DFT results

Within DD-RSH-CAM, the Si(Se) defect in MgZn₃Se₄ [P4̄3m] (ordered phase of the alloy) is found to have a distance from the Si atom to its nearest neighbour, Zn (charge 0) of 2.40 Å, a displacement of the Si atom from the lattice site (charge 0) of 0.15 Å, a distance from the Si atom to its nearest neighbour, Zn (charge -1) of 2.36 Å, a displacement of the Si atom from the lattice site (charge -1) of 0.16 Å, a distance from the Si atom to its nearest neighbour, Zn (charge -2) of 2.32 Å and a displacement of the Si atom from the lattice site (charge -2) of 0.06 Å.